First-principles data

hydroxylated MgO(111), with 13.1 bridging OH per nm², Mg atom (in C5H5Mg; bonded to 5 C, and to 3 O of the surface) of the adsorbed product of the step O-H* + MgCp2 → O-Mg(C5H5)* + CpH, coverage 1.09 per nm² by HSE06 ΔSCF on r²SCAN+rVV10 geometries (remark: not checked against measurements; the product may have lower forms) => core-level Mg 2p3/2 binding-energy shift (relative to Mg bonded to 10 C in gaseous MgCp2) -3.90 eV
α-cristobalite SiO2(101) surface with 4.9 single silanol groups per nm², Mg atom (in C5H5Mg; bonded to 5 C, and to 2 O of the surface) of the adsorbed product of the step O-H* + MgCp2 → O-Mg(C5H5)* + CpH, areal coverage of 0.61 per square nanometer by HSE06 ΔSCF on r²SCAN+rVV10 geometries (remark: not checked against measurements; the product may have lower forms) => core-level Mg 2p3/2 binding-energy shift (relative to Mg bonded to 10 C in gaseous MgCp2) -0.10 eV